DFT results

r²SCAN+U fit to orders gives BiFeO4 (I41md) (transition: Néel) a mean-field Néel temperature by the fit to orders of 332 K, a Curie-Weiss temperature by the fit to orders of -506 K, a magnon bandwidth by the fit to orders of 35 meV and a magnon speed by the fit to orders of 10.3 km/s.